We ran RPBE on rescaled r2SCAN geometries on migration of the bromine interstitial in titanium silicide TiSi [Pnma, orthorhombic] (host Si pushed off its site and replaced by Br in the relaxed initial state) (remark: not checked against measurements; the lowest interstitial has a host atom off its site, which may take a high barrier to reach; in the undisturbed crystal it would dissolve less, bind to vacancies more strongly and perhaps move faster; the small cell strains the interstitial, raising its energy; the small cell strains the saddle, raising its energy; reaching this path from the most stable site may cost more) and found that its diffusion barrier along [010] without ZPE correction is 1.38 eV and its energy barrier for [010] diffusion with zero-point vibrational energy from r2SCAN is 1.38 eV.